Compound	System	Functional	Remark	Ge 2p CLS vs. the average BE inside defect-free Ge [eV]
Ge(001)–GeO₂ interface	Ge atom (bonded to 1 H at 1.66 Å and 4 Ge at 2.43 to 2.78 Å; bonded to the added H; 6.8 Å into the Ge from the interface) at interstitial H (charge -1; 7.8 Å into the Ge from the interface) in a stack	HSE06 ΔSCF	atoms' shifts narrowly missed their lab check; one small model of the interface	-0.49